Task: estimate the HSE06 result for the (100) surface of Cd3SnSe4 in I-42m (9.4 Å film).
Answer: electron affinity 5.1 eV

Q: What does HSE06+D3(BJ) give for a two-dimensional crystal of InSb₂Se in R3m, rhombohedral (3L)?
A: The calculated band gap is 0.0 eV.

Task: estimate the r²SCAN+rVV10 result for Vac_Hg (q = 0) in a sheet of HgSe (32-site supercell).
Answer: calculated widest gap near the Fermi level 1.536 eV and calculated gap between filled and empty levels 1.536 eV

Q: What does r²SCAN give for Cr_Ag in chalcopyrite AgGaTe₂ (1 out of 8)?
A: The lattice constant a is 6.359 Å, the lattice constant c is 12.13 Å, the mean distance from the doped site to its 4 nearest neighbours is 2.755 Å and the change in volume per atom is 0.009 %.